Computed values

Compound & Symmetry & Case & Method & Result \\
\hline
Ag1 In5 La1 & No. 123 & neutral indium self-interstitial ($\mathrm{In_{i}}$), 28-site supercell, all Δμ = 0 relative to the elemental phases & r2SCAN & defect formation energy 0.74 eV \\
Ag2 Be1 S2 Sn1 Te2 & No. 5 & - & HSE06 & volume 25.6 Å³/atom \\
Ir1 Li1 Sn4 & No. 69 & copper substitutional on lithium ($\mathrm{Cu_{Li}}$), 1 in every 4 substituted & SOGGA & density of states within about 0.4 eV of the Fermi level 0.256 states/eV per atom \\
Al3 Cu1 Ti2 (10-10) surface & No. 194 & 8.9 Å thick film & HSE06 & density of states within about 0.2 eV of the Fermi level 0.348 states/eV per atom; spin polarisation near the Fermi level -19.91 %; largest spin moment on one atom 1.185 μB \\
Ca2 N2 Rh2 Si1 Sn1 & No. 11 & - & PET-OMAD-S (machine-learned potential) & energy of formation -0.80 eV/atom \\
BaRh6Si4 & P-6m2 & Sn substituting for Si (9-fold site), 25% Sn & LDA & density of states within about 0.4 eV of the Fermi level 0.382 states/eV per atom \\
Al1 W1 & - & slab model of the (001) surface, parent-cubic {100} orientation, with a thickness of about 12 Å & r2SCAN & work function 3.60 eV \\
C1 N5 Nb1 W5 & No. 6 & - & r2SCAN+SOC & density of states within about 0.4 eV of the Fermi level 0.411 states/eV per atom \\
Li6S2Se & I4/mmm & (101) surface, 7.9 Å film & HSE06 & theoretical band gap 4.27 eV \\
F2 K2 O5 P2 & No. 15 & cesium substitutional on potassium ($\mathrm{Cs_{K}}$), 1 in every 8 substituted & PET-MAD-S 1.6+D3(BJ) (machine-learned potential) & substitution energy 0.33 eV \\
Ag6 Ga8 In1 & No. 148 & neutral missing silver atom ($\mathrm{v_{Ag}}$), 30-site supercell, all Δμ = 0 relative to the elemental phases & PBEsol & defect formation energy 0.47 eV \\
Al2 In1 Sb3 (010) surface & No. 9 & 20.0 Å thick film & PBEsol & surface energy 0.54 J/m2 \\